Calculated properties

At the DFT (r2SCAN) level, Os (P63/mmc) (in tension along [2-1-10], other stresses relaxed) (remark: this method missed its lab check) shows a theoretical tensile strength, taken at the first true-stress peak of 40.5 GPa and an ideal strength to Young's modulus ratio of 0.059. At the DFT (r2SCAN) level, a Zn atom (bonded to 4 O; 3.73 Å from the defect) at an O vacancy (charge 0; the missing O was bonded to 1 Ga and 2 Zn; nearest metals Zn at 1.3 Å, Ga at 1.6 Å, Ga at 2.8 Å, Zn at 2.9 Å and Zn at 3.4 Å) in amorphous 1:3:6 indium-gallium-zinc oxide (remark: not checked against measurements; a learned potential made the glass; with the core hole its sign may differ) shows an initial-state ΔBE(Zn 1s) vs. the Zn mean in the defect-free film of -0.03 eV and an initial-state Zn 1s core-level binding energy shift relative to the same atom in the defect-free structure of -0.20 eV. At the HSE06 on r2SCAN geometries level, a Zn atom (bonded to 4 O; 2.67 Å from the defect) at interstitial H (charge +1; as a hydroxyl; nearest metals Zn at 2.5 Å, Zn at 2.6 Å, Zn at 2.6 Å, Zn at 2.7 Å and Zn at 2.7 Å) in amorphous oxide of Ga and Zn in the atomic ratio 1:5 (remark: such values missed their lab check; a learned potential made the glass; includes a lasting rearrangement of the glass) shows a ⁶⁷Zn NQCC (C_Q) of 26.3 MHz. At the hybrid DFT (HSE06) level, a cobalt-on-hafnium substitution ($\mathrm{Co_{Hf}}$) in hafnon (hafnium orthosilicate) (charge +1, spin 3, about C1 symmetry, nucleus: O with 1 Si at 1.63 Å, 1 Co at 1.97 Å and 1 Hf at 2.25 Å, 1.97 Å from the atom with the most spin) (remark: a lower, rearranged state exists; the ground state is unsure; the sign means little, as η is near 1) shows a ¹⁷O NQCC of -3.09 MHz and a η$_{EFG}$ of 0.95. At the RPBE + defect scattering theory level, interstitial C next to a vacancy of Rh in RhSi (P213) (in a hole beside the vacant site) (remark: not checked against measurements; only the initial slope, as a whole at.% may add far less) shows a Δρ$_{0}$/c in the dilute limit of 561 μΩ cm per at.%. At the hybrid DFT (HSE06) level, an interstitial palladium atom ($\mathrm{Pd_{i}}$) in rhombohedral yttrium oxyfluoride (remark: a further charge may be stable; a lower state may be missing; the carriers may be the host's own; a charge may not be stable; this method missed its lab check) shows a highest thermodynamically stable charge state of 4 e. According to HSE06 ΔSCF on r2SCAN geometries, C on O's site next to interstitial K in α-quartz SiO2 (P3221) (charge -1, atom: C with 3 Si at 1.75 to 1.76 Å, part of the defect) (remark: such values missed their lab check) has a C 1s XPS chemical shift vs. C on the Si site (q = 0) of -11.53 eV. At the r2SCAN+rVV10 on rev-vdW-DF2 geometries level, an ordered monolayer of the amine C4H11N (R-NH2 → RNH2*, R = butyl) on bare hexagonal La$_{2}$O$_{3}$(0001) (remark: not checked against measurements; a small difference, which magnifies errors) shows an incremental reaction energy per added molecule (2.99 → 3.74 nm⁻², negative if exothermic) of -1.1 eV and an incremental reaction energy per added molecule (3.74 → 4.99 nm⁻², negative if exothermic) of -0.3 eV. According to r2SCAN with HSE06 band edges, an interstitial chromium atom ($\mathrm{Cr_{i}}$) in HZO (HfZrO$_{4}$) (P2$_{1}$) (ordered alloy, at the chemical-potential limit that minimizes the defect formation energy, μ_Cr = 0 eV referenced to the element) (remark: a lower state may be missing; not checked against measurements) has a defect formation energy at the valence band maximum (q = +3) of -6.95 eV, a defect formation energy at the valence band maximum (q = +2) of -3.50 eV, a defect formation energy at the valence band maximum (q = +1) of 0.36 eV, a defect formation energy at the valence band maximum (q = 0) of 4.77 eV, a defect formation energy at the valence band maximum (q = -1) of 9.21 eV and a defect formation energy at the valence band maximum (q = -2) of 14.04 eV. At the spin-polarized r2SCAN+rVV10 on geometries relaxed without spin level, an orthorhombic (Pca2_1) ZrO$_{2}$(001) ferroelectric capacitor with Ti-terminated TiN(111) electrodes at zero bias (8 cation planes thick, rock-salt TiN strained to fit the film, abrupt single-domain model, polarization counted from cubic fluorite, with 1/2 O added for each outermost cation at its top interface, polarized toward the top interface) (remark: not checked against measurements; includes any change in the interface's reconstruction) shows an energy relative to the stoichiometric interface (O$_{2}$ reference at 0 K, uncorrected) of -5.82 eV per O added. At the DFT (r2SCAN) level, an O atom (bonded to 2 Ga and 1 Zn; to 3 Ga and 1 Zn without the defect; 2.66 Å from the defect) at an O vacancy holding one H (charge -1; as H on metal; the missing O was bonded to 1 In, 2 Ga and 1 Zn; nearest metals Zn at 1.9 Å, Ga at 1.9 Å, In at 2.5 Å, Ga at 2.9 Å and Ga at 3.1 Å) in InGaZnO$_{4}$ in the amorphous phase (remark: not checked against measurements; a learned potential made the glass; it may ionize in a larger cell; metals trap two of the electrons, and in HSE06 such forms are almost never as stable as charge +1; includes a lasting rearrangement of the glass; without the cell's charged background, about 0.2 eV higher per unit of positive charge; with the core hole its sign may differ) shows an initial-state ΔBE(O 1s) vs. the O mean in the defect-free film of -0.22 eV and an initial-state O 1s core-level binding energy shift relative to the same atom in the defect-free structure of -0.39 eV. According to harmonic transition-state theory on rev-vdW-DF2, the reaction Co(Me-amd)2* → Co(Me-amd)* + Me-amd* on Si-terminated CoSi2(111) precovered with 6.1 Co per nm² (1.49 nm² cell, Me-amd: N,N'-dimethylacetamidinate) (remark: this method missed its lab check on clean surfaces' barriers; the barrier may be too high, as the path starts above the reactants' lowest state; DFT didn't follow the whole path; may be too fast, as any rise to the separated fragments isn't counted) has a base-10 logarithm of the forward reaction rate constant in s⁻¹ at 200 °C of 5.1, a base-10 logarithm of the forward reaction rate constant in s⁻¹ at 300 °C of 6.6, a base-10 logarithm of the forward reaction rate constant in s⁻¹ at 400 °C of 7.7 and a log10 of the reactive uptake coefficient per gas-surface collision at T = 300 °C of 0.0. According to PBEsol on r2SCAN+rVV10 geometries, an orthorhombic (Pca2_1) Hf$_{0.5}$Zr$_{0.5}$O$_{2}$(001) ferroelectric capacitor with Ti-terminated TiN(111) electrodes at zero bias (8 cation planes thick, ordered alloy, rock-salt TiN strained to fit the film, single domain, polarization counted from cubic fluorite, with Al in place of all the outermost cations and 1/2 O removed for each outermost cation at its top interface, polarized away from the top interface) (remark: the same calculation in HSE06 missed its lab check; the film became distorted at an interface) has an electron injection barrier at the electrode from which the polarization points away of 1.35 eV, a Φ$_{n}$ (P pointing toward the interface) of 0.28 eV, a hole Schottky barrier height with polarization pointing away from the interface of 2.67 eV and a p-type Schottky barrier with polarisation pointing towards the interface of 3.74 eV. At the r2SCAN on HSE06 geometries level, the complex formed by a chlorine-on-oxygen substitution and a calcium-on-zirconium substitution ($\mathrm{Cl_{O}}$–$\mathrm{Ca_{Zr}}$) in monoclinic zirconium dioxide (charge 0, spin 1/2, on the O site with 3 Zr at a mean 2.09 Å, about C1 symmetry, nucleus: Zr with 7 O at 2.07 to 2.29 Å and 1 Cl at 2.87 Å, 2.13 Å from the atom with the most spin) (remark: this charge is never the stable one; the isotropic part lacks core polarization; in a test radical the isotropic part was over 25% off the all-electron value) shows a b(⁹¹Zr) (axial hf coupling, A∥ = a + 2b) of -0.34 MHz. According to DFT-PBEsol, the band of the symmetric Mo-O stretch of O bonded to Ga and Mo (mixed with the Ga-O stretch of O bonded to Ga and Mo; one mode per cell) at the reacting site after the step MoO2Cl2 → MoO2Cl* + Cl* on clean β-Ga$_{2}$O$_{3}$(010) surface (computational cell 1.4 nm² in area) (remark: other bonds also changed, which the equation doesn't show; the product may have lower forms) has an average length of the stretching bonds of 1.802 angstrom. According to LAK ΔSCF on r2SCAN geometries, a hydroxyl's O at an O vacancy holding two H (charge +2) in amorphous 2:1:3 indium-gallium-zinc oxide (remark: a learned potential made the glass; some sites include a lasting rearrangement of the glass) has a 1-standard-deviation spread of the O 1s XPS chemical shift over 7 sites of 0.39 eV. According to hybrid DFT (HSE06), an O vacancy with 2 N in place of 2 O beside it near the interface of amorphous SiO2 on amorphous InGaZnO4 (6.4 Å into the amorphous InGaZnO4 from interface 1) (remark: one site in one model; shallow levels aren't counted; the defect moves or rebonds away from this site; a nearby site is lower; a lower state of another sort isn't counted; includes a wider rearrangement of the stack; a more oxidized form may be more stable) has a stable charge state q at E$_{F}$ = E$_{V}$ (amorphous InGaZnO$_{4}$) of 6 e and a stable charge state with the Fermi level at the conduction band minimum of a-InGaZnO$_{4}$ of 0.00 e. At the CCSD(T) with measured sublimation enthalpies and rev-vdW-DF2's formation energy of the solid level, the reaction Cu(hfac)(vtms)(g) + 2 Al(CH3CH(CH2)CH3)3(g) → CuAl2(s) + vtms(g) + 3/5 CF2CCHCCF(g) + 11/10 CH3CH(CH3)CH3(g) + 49/10 CH3C(CH2)CH3(g) + 2 CO(g) + 21/5 HF(g) (hfac: hexafluoroacetylacetonate, vtms: vinyltrimethylsilane, SiC5H12) shows a 298 K reaction enthalpy of 4.40 eV. At the PBEsol (partly with r2SCAN force constants) + T-matrix and Boltzmann transport level, a rhodium-on-silicon substitution ($\mathrm{Rh_{Si}}$) in zinc-blende GeSi (ordered approximant, 1×10²⁶ neutral defects/m³, unpaired electrons per defect: 1) (remark: the same calculation in r2SCAN missed its lab check; leaves out scattering by the defect's spin or reorientation; rough, as its electronic state depends on the k-points; the real, disordered material conducts heat much less well) shows a mean rate of pure mass-difference scattering of phonons by defects at 0.5 THz of 0.013 ns⁻¹, a mean rate of pure mass-difference scattering of phonons by defects at 1 THz of 0.26 ns⁻¹, a mean rate of pure mass-difference scattering of phonons by defects at 1.5 THz of 2.2 ns⁻¹, a mean rate of pure mass-difference scattering of phonons by defects at 2 THz of 25 ns⁻¹, a mean rate of pure mass-difference scattering of phonons by defects at 3 THz of 26 ns⁻¹ and a mean rate of pure mass-difference scattering of phonons by defects at 4 THz of 19 ns⁻¹. According to r2SCAN+rVV10, the band of the skeletal bend at C bonded to O and Ru (mixed with the skeletal bend at Ru bonded to six C and N; the higher in wavenumber of 2 such; one mode per cell) at the reacting site after the step Ru(chd)(CO)3 → Ru(chd)(CO)2* + CO (chd = 1,3-cyclohexadiene) on β-Si$_{3}$N$_{4}$(0001) functionalized with NH$_{2}$ at 6.0/nm² and NH at 6.0/nm² (computational cell 1.5 nm² in area) (remark: such values missed their lab check in r2SCAN+rVV10; the product may have lower forms; less sure, as it couples to atoms that were held) has a harmonic normal-mode frequency of 612 cm-1 and a harmonic wavenumber ν̃ of the deuterated analogue (D instead of H) of 604 cm-1. According to collision-limit rate theory on PW6B95-D3(BJ)//ωB97X-D3(BJ), the protolytic elimination of HF from Ga(CH$_{3}$O)F$_{2}$ + CH$_{3}$OH to form Ga(CH$_{3}$O)$_{2}$F in the gas phase (remark: the same calculation in ωB97M-V missed its lab check on rates; no saddle was found, and the real rate may be far lower) has a base-10 logarithm of an upper limit to the limiting high-pressure rate constant k$_{∞}$ in cm³ molecule⁻¹ s⁻¹ at 100 °C of -14.0, a base-10 logarithm of an upper limit to the limiting high-pressure rate constant k$_{∞}$ in cm³ molecule⁻¹ s⁻¹ at 200 °C of -13.3, a base-10 logarithm of an upper limit to the limiting high-pressure rate constant k$_{∞}$ in cm³ molecule⁻¹ s⁻¹ at 300 °C of -12.8 and a base-10 logarithm of an upper limit to the limiting high-pressure rate constant k$_{∞}$ in cm³ molecule⁻¹ s⁻¹ at 400 °C of -12.5. According to PBEsol on r2SCAN+rVV10 geometries, a proton bound to O at the head-to-tail 90° domain wall on (101) in tetragonal PbTiO3 (charge +1, defect at (0, 0.5, 0.5) of the non-polar parent's cell, one defect per 89 Å² of wall) (remark: not checked against measurements; the periodic cell distorts the wall's potential step; uncorrected for its images' field, which can attract the wall) has a domain-wall binding energy of the defect (positive = bound) of 0.076 eV and a magnitude of the defect energy difference between the two domains of 0.016 eV. According to hybrid DFT (HSE06), an aluminum-on-carbon substitution ($\mathrm{Al_{C}}$) in silicon carbodiimide nitride (Si$_{2}$CN$_{4}$) (Aea2) (atoms exchanged with reservoirs of the pure elements) (remark: not checked against measurements) has a defect formation energy at the valence band maximum (q = -3) of 13.90 eV. According to DD-PBE0 on HSE06 geometries, the complex formed by an interstitial hydrogen atom and a vanadium-on-silicon substitution in 4H-silicon carbide (4H polytype, charge 0, spin 1, on the quasi-cubic site of Si, about Cs symmetry, nucleus: V with 1 H at 1.74 Å and 5 C at 1.97 to 2.54 Å, part of the defect and with the most spin) (remark: transition-metal guests' couplings missed their lab check; the orbital term is left out, and may be large) has an A$_{iso}$(⁵¹V) of -96.9 MHz and a vanadium-51 axial hyperfine parameter b (with A∥ = a + 2b) of 40.1 MHz.